DFT results

PBEsol predicts that MgRhZn [Pm] has a density of states within about 0.4 eV of the Fermi level of 0.271 states/eV per atom.
PBEsol predicts that the Pt_Rh defect (site 3 of 3) in LaRh₃ [C2/m] (1-in-27 replacement) has a substitution energy of -0.8 eV.